DFT results

In experiments on bulk GeBi2Te4 (R-3m), the band gap is 0.2 eV (0 K). At the r2SCAN+rVV10 level, a free-standing 2D crystal of rhombohedral GeBi₂Te₄ (space group No. 166) (1 layer thick) shows a theoretical band-gap energy of 1.20 eV. According to MACE-MPA-0 (machine-learned potential), cubic ordered Sc₀.₂₅Al₀.₇₅N (space group No. 215) has a mixing enthalpy with respect to F4̄3m AlN and F4̄3m ScN of 84.49 meV per atom. According to LDA, triclinic In₂Ga₂ScAlN₆ (space group No. 1) has a density ρ of 5.768 g/cm³, an avg. NN distance rNN of 1.955 Å, a cell parameter a of 5.306 Å, a unit-cell edge length b of 5.728 Å, a c lattice constant of 5.739 Å and a mean Al–neighbor distance (4 nearest neighbors) of 1.896 Å. According to GGA-PBEsol, a neutral Vac_N center (site 8 of 8) in monoclinic GeSi₂N₄ (space group No. 6) (cell size N_atoms = 28) (remark: doubtful) has a total magnetic moment per cell of 0.416 μB and a maximum site-projected spin moment of 0.024 μB. At the r²SCAN level, a Sb_Sn center in orthorhombic ordered Sn₀.₅Si₀.₅O₂ (space group No. 20) (1 in every 4 substituted) shows a total magnetic moment per cell of 1 μB and a maximum site-projected spin moment of 0.203 μB. At the GGA-PBEsol level, TiWCN (space group P3m1) shows a mean density of states in a window of roughly ±0.4 eV centred on EF of 0.455 states/eV per atom, a spin polarization near EF of -2.21 % and a maximum site-projected spin moment of 0.256 μB. Measurements on undoped GaP (phase not stated) find a band gap of 2.24 eV (indirect, fundamental absorption edge). At the mBJ level, a Sn_Ga center in rhombohedral GaP (space group No. 160) (biaxial ε∥ = +1.6% on (111), doping level 1/16) shows a theoretical widest DOS gap near the Fermi level EF of 1.918 eV and a theoretical HOMO-LUMO gap of 0.000 eV. At the GGA-PBE level, B2 FeAl(110) (thickness t = 8.1 Å) shows a mean density of states in a window of roughly ±0.2 eV centred on EF of 0.941 states/eV per atom, a spin polarization near EF of -57.37 % and a maximum site-projected spin moment of 2.101 μB.